Simulation summary

DFT (PBEsol) predicts that orthorhombic CrAl₂ in Cmcm has a N(E) within ~0.4 eV of EF of 0.511 states/eV per atom and a largest local spin magnetic moment μ_spin of 1.827 Bohr magnetons. r2SCAN meta-GGA gives N-site O in trigonal TiMoN₂ in P3̄m1 (1 out of 18) a N(E) within ~0.4 eV of EF of 0.331 states/eV per atom. DFT (PBEsol) gives Co-site Ni in tetragonal Fe₂CoPd₉ in P4/mmm (1 out of 4) a N(E) within ~0.4 eV of EF of 1.136 states/eV per atom, a spin polarization near the Fermi level of -49.25 %, a net spin magnetization integrated over the cell of 44.16 Bohr magnetons and a largest local spin magnetic moment μ_spin of 3.293 Bohr magnetons. r²SCAN+rVV10 gives neutral Sc on the In site (site 2 of 2) in tetragonal Sc₁₂TiIn₃ in P4/mmm (32-atom simulation cell) a N(E) within ~0.4 eV of EF of 1.360 states/eV per atom. DFT (PBEsol) predicts that Ti-site Sc in rhombohedral Ti₂Co₃Ni in R3̄m (1 out of 8) (remark: doubtful: the cells may be in different spin or electronic states, so their differences needn't come from the stated change) has a N(E) within ~0.4 eV of EF of 1.311 states/eV per atom. HSE06 hybrid DFT predicts that Sc-site Zr in rhombohedral Sc₃RhPt₃ in R3̄ (doped with 8.33% zirconium) has a N(E) within ~0.4 eV of EF of 0.393 states/eV per atom. HSE06 hybrid DFT gives C-site Si (next to 2 Ta and 4 Ti) in tetragonal TaTi₄C₅ in I4/m (1 out of 15) a N(E) within ~0.4 eV of EF of 0.168 states/eV per atom. r2SCAN meta-GGA predicts that a neutral Ge-site vacancy (site 2 of 6) in trigonal PbSi₅Ge₆ in P3m1 (36-atom simulation cell) has a N(E) within ~0.4 eV of EF of 0.168 states/eV per atom. HSE03 gives B-site Te in tetragonal Ni₂B in I4/mcm (1 out of 8) a N(E) within ~0.4 eV of EF of 0.338 states/eV per atom. HSE06 hybrid DFT gives Bi-site In in tetragonal BaPd₄Bi₂ in P4₂/mnm (1 out of 8) a N(E) within ~0.4 eV of EF of 0.416 states/eV per atom. r2SCAN meta-GGA predicts that neutral P on the Ru site in tetragonal EuRu₂P₂ in I4/mmm (25-atom simulation cell) has a N(E) within ~0.4 eV of EF of 0.966 states/eV per atom, a spin polarization near the Fermi level of 61.80 %, a net spin magnetization integrated over the cell of 34.04 Bohr magnetons and a largest local spin magnetic moment μ_spin of 6.411 Bohr magnetons. MGGAC predicts that rhombohedral Sc₂HfN₂ in R3̄m has a N(E) within ~0.4 eV of EF of 0.502 states/eV per atom.